compound	space group	case	theory	remark	result
Sc3C2Sb	P63/mmc	Nb_Sc center (3-fold site), 1 in every 18 substituted	r2SCAN-L	doubtful: the cells may differ in a second way, such as a distortion that only some of them made, so their differences needn't come from the stated change	electronic density of states near the Fermi level (within about 0.4 eV) 0.348 states/eV per atom
InPd2Ti2	P4/mbm	(100) facet, film 3.7 angstroms in thickness	DFT (LDA)	-	workfunction 4.1 eV